Calculated properties

At the PBEsol level, CdHg3Te4 (space group I-42m) shows a maximum zone-centre phonon frequency ω_max of the modelled cell of 149.6 cm⁻¹. At the r2SCAN level, Al₄AuPt (space group P4/mmm) (remark: doubtful: the k-mesh, or the interpolation on it, may be too coarse) shows a maximum zone-centre phonon frequency ω_max of the modelled cell of 338.3 cm⁻¹. At the PET-OMAD-S (machine-learned potential) level, ordered Zr₀.₇₅Ti₀.₂₅S₂ (space group P1) shows a maximum zone-centre phonon frequency ω_max of the modelled cell of 390.3 cm⁻¹ and a ΔH_mix relative to TiS₂ (P21/c) and ZrS₂ (P21/c) of 11.98 meV atom⁻¹. At the PET-OMat-S (machine-learned potential) level, B2 ZnLu shows a maximum zone-centre phonon frequency ω_max of the modelled cell of 131.8 cm⁻¹.